TaNb<sub>4</sub>Se<sub>2</sub>S<sub>2</sub> (C2/m), (100) face, S termination above Nb
functional: DFT-r2SCAN
work function: 3.91 eV

LaNi2AsN (Cmcm), (100) surface, ending in LaNi2AsN over LaNi2AsN
functional: DFT-r2SCAN
work function: 3.83 eV

B11 TiAg (P4/nmm), (100) surface, ending in TiAg over TiAg
functional: DFT-r2SCAN
work function: 3.58 eV

YCo<sub>3</sub> intermetallic (R-3m), (0001) face, half a layer of Co termination above Y
functional: DFT-r2SCAN
work function: 2.79 eV